Formula; Space group; Theory; Net moment [μB per atom]
AgLiS; P42/ncm; DFT (PBEsol); 0.0
CoNaSi; P4/nmm; r2SCAN meta-GGA; 0.0
HgPdS2; I41/a; r²SCAN+rVV10; 0.0
CsCa(OH)3; R3c; r²SCAN+rVV10; 0.0
AlCuF5; P2/m; r2SCAN meta-GGA; 0.0
Ga3Ni4MnLi2; R3m; r2SCAN meta-GGA; 0.5
PdF2; I41/amd; r2SCAN meta-GGA; 0.0
BaAu3; Pm-3m; DFT (PBE); 0.0
FeSrK2H6; Fm-3m; DFT (PBE); 0.0
ReGaFeO6; P-421m; r²SCAN+rVV10; 0.0
ordered Mg0.5Zn0.5Te; I-42d; r2SCAN meta-GGA; 0.0
Ti3Ac2O9; Cmmm; r2SCAN meta-GGA; 0.0